{"compound": "ScHfGa₃", "space_group": "Cmcm, orthorhombic", "method": "r²SCAN", "electrons per atom (filled shells, Sc 3d)": 1.9, "band centre from the Fermi level (filled shells, Sc 3d) [eV]": -1.86, "electrons per atom (filled shells, Hf 5d)": 3.1, "band centre from the Fermi level (filled shells, Hf 5d) [eV]": -1.98, "electrons per atom (filled shells, Ga 4s)": 1.0, "band centre from the Fermi level (filled shells, Ga 4s) [eV]": -7.41}
{"compound": "Sc2Ru3Si5", "space_group": "Ibam", "method": "r²SCAN", "electrons per atom (filled shells, Sc 3d)": 1.8, "band centre from the Fermi level (filled shells, Sc 3d) [eV]": -2.39, "electrons per atom (filled shells, Ru 4d)": 7.6, "band centre from the Fermi level (filled shells, Ru 4d) [eV]": -3.09, "electrons per atom (filled shells, Si 3p)": 2.8, "band centre from the Fermi level (filled shells, Si 3p) [eV]": -4.23}